low-cristobalite SiO$_{2}$(101) with 4.9 single silanol groups per square nanometre, reaction O-Mn(EtCp)* + H2S → O-Mn(SH)* + EtCpH (co-reactant's ligand exchange; following O-H* + Mn(EtCp)2 → O-Mn(EtCp)* + EtCpH; the grafted Mn is bonded to one O and one OH of the surface), 1.63 nm² cell by RPBE//r2SCAN+rVV10 (remark: not checked against measurements) => ΔE$_{ads}$ before reaction (negative if bound) -0.11 eV, reaction energy after desorption of the gaseous product, relative to the separated reactants -0.42 eV, best-site reaction energy including product desorption, from separated reactants to separated products (best of the sites found) -0.49 eV, energy of reaction from isolated reactants to adsorbed products, before any product desorbs -0.35 eV, ΔE$_{des}$ of the gaseous product -0.07 eV
β-ZrF4(100) with one added ZrF4 unit, ligand transfer F* + HBr → Br* + HF, which hands Br to the added Zr atom (originally bonded to 6 F), 1.54 nm² cell by RPBE//r2SCAN+rVV10 (remark: not checked against measurements) => adsorption energy of the reactant in the initial state, negative when bound 0.01 eV, ΔE$_{r}$ from isolated reactants to desorbed products 0.40 eV, energy of reaction from the isolated reactants to the adsorbed products, without desorption 0.27 eV, energy change on desorption of the gaseous product 0.13 eV
(2×1)-reconstructed Ge(100) with SH/H-capped dimers (one of each per dimer), every SH on the same side of the row, etch step (*Ge)2(*GeH)Ge(SH) + HCl(g) → (*Ge)(*GeH)GeCl(SH) + *GeH (HCl breaking the Ge-Ge back bond), at a site where one Ge atom starts bonded to S at 2.26, Ge at 2.45, Ge at 2.46, Ge at 2.50 Å, 1.28 nm² cell by HSE06-D3(BJ)//r2SCAN+rVV10 (remark: not checked against measurements) => adsorption energy of the reactant in the initial state, negative when bound -0.33 eV, reaction energy from the separated reactants to the product 0.45 eV, energy change of reaction from isolated reactants to product, best site found 0.34 eV
Si(111), with one F on each top Si atom, etch step (*Si)SiF3 + Cl(g) → *Si• + SiClF3(g) (Cl• breaking the last Si-Si back bond; once the site has reacted with 2 F2), 1.15 nm² cell by HSE06-D3(BJ)//r2SCAN+rVV10 (remark: not checked against measurements; an adsorbed atom starts beneath the surface; without the halogen atom's spin-orbit coupling) => adsorption energy of the reactant in the initial state, negative when bound -0.07 eV, ΔE$_{r}$ from isolated reactants to desorbed products -2.82 eV
β-Si$_{3}$N$_{4}$(0001) with NH$_{2}$ at 6.0 × 10¹⁴ cm⁻² and NH at 6.0 × 10¹⁴ cm⁻², reaction N-SiBr3* + NH3 → N-SiBr2(NH2)* + HBr (co-reactant's ligand exchange; following N-H* + SiBr4 → N-SiBr3* + HBr; the grafted Si is bonded to one NH of the surface), 1.50 nm² cell by HSE06-D3(BJ)//r2SCAN+rVV10 (remark: not checked against measurements) => pre-reaction adsorption energy (negative = energetically favorable) -0.40 eV, ΔE from infinitely separated reactants to infinitely separated products 0.34 eV, final-state energy with the by-product desorbed, referenced to the isolated reactants (best site found) 0.28 eV, E(adsorbed products before desorption) − E(separated reactants) -0.05 eV, energy required to desorb the gaseous product 0.39 eV
(001) surface of monoclinic HfO$_{2}$, hydroxylated with 7.6 bridging OH per nm², reaction O-H* + SiH3(NiPr2) → O-SiH3* + HNiPr2 (first ligand exchange), 1.06 nm² cell by r2SCAN+rVV10 (remark: not checked against measurements) => pre-reaction adsorption energy (negative = energetically favorable) -1.10 eV, final-state energy with the by-product desorbed, referenced to the isolated reactants (best site found) -0.94 eV
fluorinated monoclinic ZrO2(-111), with 18.0 F per nm², ligand transfer F* + SiCl3(CH3) → Cl* + SiFCl2(CH3), which hands Cl to a top Zr atom (originally bonded to 5 F and 3 O), 1.33 nm² cell by ωB97M-V//r2SCAN+rVV10 (remark: not checked against measurements; the starting site has a lower form; the surface is metastable, as it has a lower form) => adsorption energy of the reactant in the initial state, negative when bound -0.57 eV, ΔE$_{r}$ from isolated reactants to desorbed products -0.10 eV, energy of reaction from the isolated reactants to the adsorbed products, without desorption -0.37 eV, energy change on desorption of the gaseous product 0.27 eV
clean AlN (10$\bar{1}$0), reaction SiH4(g) → SiH3* + H* (dissociative adsorption; SiH3 goes to the Al atom and H to the N atom) at two top atoms that face each other across a trough (bare Al and bare N), 1.23 nm² cell by r2SCAN+rVV10 (remark: not checked against measurements) => ΔE$_{ads}$ before reaction (negative if bound) -0.55 eV, reaction energy relative to the separated reactants -1.58 eV
GaN(0001) with three Cl for every four top Ga atoms, etch step *GaCl + HCl(g) → *GaCl-Cl + H (on 1 N), where Cl is shared with Ga and Ga (HCl splitting its H-Cl bond), at a site where one Ga atom starts bonded to N at 1.94, N at 1.95, N at 1.97, Cl at 2.17 Å, 1.05 nm² cell by RPBE//r2SCAN+rVV10 (remark: not checked against measurements; the polar slab has an unscreened field) => adsorption energy of the reactant in the initial state, negative when bound 0.05 eV, reaction energy from the separated reactants to the product 2.03 eV
α-AlF$_{3}$ (01$\bar{1}$2) surface with one additional AlF$_{3}$ unit on it, ligand transfer F* + TiCl4 → Cl* + TiFCl3, which hands Cl to the added Al atom (originally bonded to 5 F; already with 1 Cl in place of as many F), 1.92 nm² cell by ωB97M-V//r2SCAN+rVV10 (remark: not checked against measurements) => adsorption energy of the reactant in the initial state, negative when bound -1.60 eV, ΔE$_{r}$ from isolated reactants to desorbed products 0.28 eV, energy of reaction from the isolated reactants to the adsorbed products, without desorption -1.52 eV, energy change on desorption of the gaseous product 1.80 eV
clean c(4×4)α-reconstructed GaAs(001) surface, reaction Si2H6(g) → SiH3* + SiH3* (dissociative adsorption; SiH3 goes to the Ga atom and SiH3 to the As atom) at the two atoms of one dimer (bare Ga and bare As), the dimer is the middle one of its block, 1.28 nm² cell by HSE06-D3(BJ)//r2SCAN+rVV10 (remark: not checked against measurements) => ΔE$_{ads}$ before reaction (negative if bound) -0.76 eV, reaction energy relative to the separated reactants -1.15 eV
F-terminated α-Al$_{2}$O$_{3}$(0001) (15.3 F/nm²), ligand transfer F* + SiCl(CH3)3 → Cl* + SiF(CH3)3, which hands Cl to a top Al atom (originally bonded to 3 O and 3 F), 1.37 nm² cell by rev-vdW-DF2//r2SCAN+rVV10 (remark: not checked against measurements) => adsorption energy of the reactant in the initial state, negative when bound -0.29 eV, net reaction energy including product desorption, relative to the separated reactants, for the lowest-energy surface form found 0.74 eV
pristine rutile TiO$_{2}$(110), etch step CHF3(g) → CHF2 (on 1 O and 1 Ti) + F (on 1 Ti) (CHF3 breaking its C-F bond), 1.15 nm² cell by RPBE//r2SCAN+rVV10 (remark: not checked against measurements; sensitive to the slab's thickness) => adsorption energy of the reactant in the initial state, negative when bound 0.21 eV, reaction energy from the separated reactants to the product -0.74 eV
ScF$_{3}$(100) at its fivefold site, ligand transfer F* + AlCl(CH3)2 → CH3* + AlFCl(CH3), which hands CH3 to a top Sc atom (originally bonded to 5 F; already with 2 CH3 in place of as many F), 1.62 nm² cell by RPBE//r2SCAN+rVV10 (remark: not checked against measurements) => adsorption energy of the reactant in the initial state, negative when bound -0.98 eV
amorphous Si2N2O with 1.7 NH2, 3.4 OH and 3.4 NH per nm², etch step (*O)SiF3 + HCl(g) → *OH + SiClF3(g) (HCl breaking the last Si-O back bond; once the site has reacted with 2 HF; the site also has a dative bond to *NH2), at the Si that starts bonded to F at 1.64, F at 1.64, F at 1.67, N at 1.75 and O at 1.77 Å, whose 1.77 Å bond breaks, 1.18 nm² cell by RPBE//r2SCAN+rVV10 (remark: not checked against measurements; a proton is already shared or passed in the adsorbed state; one patch of a glass that a learned potential made; one site of one small amorphous model; other bonds change too; the reference surface relaxed to a lower form; the surface is metastable, as it has a lower form) => energy of adsorption before reaction (negative = favourable) -0.20 eV
bare Al(111), reaction CoCp2 → Co(C5H5)* + C5H5* (dissociative adsorption), 1.10 nm² cell by RPBE//r2SCAN+rVV10 (remark: not checked against measurements) => ΔE$_{ads}$ before reaction (negative if bound) -0.03 eV, reaction energy relative to the separated reactants -0.38 eV, product energy referenced to the separated reactants, at the energetically preferred site found -0.76 eV